Simulation summary

r2SCAN gives the (310) surface of Fe4Ir [I4/m] an E_surf of 2.54 J/m2.
r2SCAN predicts that the (11-1) surface of Ba8Sr7WO4(O2)14 [No. 1] (remark: perhaps lowered by a distortion) has an E_surf of 0.34 J/m2.
r2SCAN predicts that the (011) surface of CsDyBeTe3 [No. 63] has an E_surf of 0.29 J/m2.
r2SCAN+rVV10 predicts that the (101) surface of YZnAsO [No. 129] has an E_surf of 1.14 J/m2.